Calculated properties

| Formula | Functional | Remark | Static relative permittivity εr |
|---|---|---|---|
| a-Zr₀.₆₉Ba₀.₁₆Nb₀.₁₅O₁.₉₁₅ | r²SCAN | a learned potential made the glass | 22.072 |
| a-La₀.₆₆Al₀.₂₁Ti₀.₁₃O₁.₅₆₅ | r²SCAN | a learned potential made the glass | 22.299 |
| amorphous B50Si50 oxynitride with 23% N | r²SCAN | a learned potential made the glass | 4.310 |
| a-B₀.₅₇Al₀.₄₃O₁.₅ | r²SCAN | a learned potential made the glass | 5.722 |
| amorphous B61Al39 oxide | r²SCAN | a learned potential made the glass | 5.095 |
| amorphous Si$_{12.8}$Al$_{1.7}$Te$_{19.2}$O$_{66.4}$ | r²SCAN | a learned potential made the glass | 12.425 |
| a-Si₀.₆₈Ge₀.₂B₀.₁₂O₁.₉₄ | r²SCAN | a learned potential made the glass | 4.000 |
| a-Sn₀.₀₇Ge₀.₂₅Se₀.₄₁S₀.₂₇ | r²SCAN | a learned potential made the glass | 8.606 |
| amorphous Ge31Se46S23 | r²SCAN | a learned potential made the glass | 6.955 |
| a-Ge₀.₄₆Zn₀.₃₄Ti₀.₂O₁.₆₆ | r²SCAN | a learned potential made the glass | 11.982 |
| a-Ge₀.₀₈Si₀.₂₉Se₀.₆₃ | r²SCAN | a learned potential made the glass | 6.858 |
| a-Si₀.₄₆Ge₀.₃₂Al₀.₂₂O₁.₈₉ | r²SCAN | a learned potential made the glass | 4.814 |
| a-Ta₀.₇₂Mg₀.₂₈O₂.₀₈ | r²SCAN | a learned potential made the glass | 17.433 |
| amorphous Ge9Se75S16 | r²SCAN | a learned potential made the glass | 7.414 |
| a-Si₀.₂₇As₀.₁₉Te₀.₃₁Se₀.₂₃ | r²SCAN | a learned potential made the glass | 10.186 |
| a-Si₀.₅₈Zn₀.₂₇La₀.₁₅O₁.₆₅₅ | r²SCAN | a learned potential made the glass | 8.754 |